With DFT-PBEsol, we obtain for tetragonal PtSrGe$_3$ in I4mm (under 5 GPa) a lowest zone-center optical phonon frequency (negative if imaginary) of 94.23 1/cm.
With vdW-DF3-opt2, we obtain for monoclinic AsSeBr in P2$_1$/m a m$_e$* of 0.23 mₑ.
Calculations on orthorhombic Al$_3$PtMoTi in Amm2 with DFT-HSE06 yield a near-Fermi-level density of states (DOS, window half-width ≈ 0.2 eV) of 0.197 states/eV per atom, a Hill shear modulus of 85.31 GPa, an isotropic Young's modulus in the Voigt–Reuss–Hill (VRH) scheme of 219.2 GPa, a VRH Poisson's ratio of 0.285, a polycrystalline longitudinal sound velocity of 6.041 km s⁻¹ and a polycrystalline transverse sound velocity of 3.313 km s⁻¹.
With DFT-HSE06, we obtain for orthorhombic Co$_2$Mo in Cmcm (under 20 GPa) a calculated band-gap energy of 0.00 eV.
Calculations on monoclinic Ga$_2$AlInAs$_2$Sb$_2$ in Pm with DFT-HSE06 yield a mean atomic volume of 27.2 Å³/atom.
With vdW-DF-C09, we obtain for khatyrkite (CuAl$_2$) a lowest zone-center optical phonon frequency (negative if imaginary) of 140.0 1/cm.
Calculations on YCoNiB2 in I-4m2 with SevenNet-0 (machine-learned potential) yield a formation energy per atom of -0.58 eV per atom.
With DFT-PBEsol, we obtain for NiTi in P21/m (+1.2% shear strain between [100] and [010]) (remark: doubtful: it relaxed to a cell whose proportions differ from the given one's by over 8%) a near-Fermi-level density of states (DOS, window half-width ≈ 0.2 eV) of 0.690 states/eV per atom, an average v$_F$ of 2.081 10⁵ m/s, a strain energy of 0.561 meV atom⁻¹ and a shear component of the stress tensor of 1.113 GPa.
Calculations on monoclinic ordered Si$_{0.5}$Sn$_{0.25}$Ge$_{0.25}$ in Cc with DFT-HSE06 yield a calculated band-gap energy of 0.94 eV.
With DFT-HSE06, we obtain for rhombohedral SnIn$_2$S in R-3m a lowest zone-center optical phonon frequency (negative if imaginary) of 67.99 1/cm.
With DFT-PBEsol, we obtain for cubic Zn$_3$Ge in Pm-3m a lowest zone-center optical phonon frequency (negative if imaginary) of 76.04 1/cm.
Calculations on hexagonal AlBa$_3$N$_3$ in P6$_3$/m with DFT-r2SCAN yield a ρ of 4.918 g cm⁻³, a mean nearest-neighbour distance of 2.198 Å, a cell parameter a of 8.163 Å, a c of 5.629 Å and a ⟨d$_{NN}$⟩ (Al site, 3-fold coordination) of 1.842 Å.
With DFT-r2SCAN, we obtain for cubic FeVSb in F-43m a max. Γ phonon freq. (computed cell) of 333.3 1/cm.
Calculations on tetragonal SrNa$_2$SbH in P4/mmm with PET-MAD-S 1.6 (machine-learned potential) yield a C$_{44}$ of 22.26 GPa, a VRH Poisson's ratio of 0.156, a polycrystalline longitudinal sound velocity of 4.259 km s⁻¹, a polycrystalline transverse sound velocity of 2.718 km s⁻¹ and a Debye temperature Θ$_D$ from the average sound velocity of 310.1 K.
With MACE-MPA-0 (machine-learned potential), we obtain for monoclinic Pd$_4$HfLu$_3$ in Cm a formation energy per atom of -0.88 eV per atom.
With DFT-r2SCAN, we obtain for MoPd8 in I4/mmm (remark: without LO-TO splitting) an ω$_{max}$(Γ) of 213 1/cm.
With DFT-PBEsol, we obtain for Ba2AlVO6 in Fm-3m (remark: without LO-TO splitting) an ω$_{max}$(Γ) of 713 1/cm.
With DFT-r2SCAN, we obtain for cubic ordered Mg$_{0.75}$Hg$_{0.25}$Se in P-43m a directionally averaged lattice thermal conductivity κ$_L$ at room temperature of 3.513 W/(m K) and a Tr(κ$_L$)/3 at room temperature with zero isotopic mass variance of 3.622 W/(m K).
With PET-OMat-S+D3(BJ) (machine-learned potential), we obtain for orthorhombic PbZrS$_3$Se in Cmc2$_1$ a Hill shear modulus of 18.24 GPa, an isotropic Young's modulus in the Voigt–Reuss–Hill (VRH) scheme of 45.05 GPa, a max. Γ phonon freq. (computed cell) of 508.4 1/cm and a VRH Poisson's ratio of 0.235.
With DFT (LDA), we obtain for rhombohedral GaSF in R3m (under 6 GPa) a calculated minimum direct band gap of 3.348 eV.
With PBEsol+SOC, we obtain for monoclinic Mo$_3$S$_3$SeTe$_2$ in Cm a hole effective mass (harmonic mean over directions) of 1.032 mₑ.
Calculations on Mo1 Nb1 Si6 Ta1 in P2 with DFT-PBEsol (remark: without LO-TO splitting) yield an ω$_{max}$(Γ) of 421 1/cm.
Calculations on CsInW2O8 in P-3m1 with DFT-r2SCAN yield a mean atomic volume of 20.4 Å³/atom.
Calculations on rhombohedral NbLi$_2$AsO$_6$ in R-3 with DFT-r2SCAN yield a hole effective mass (harmonic mean over directions) of 2.049 mₑ.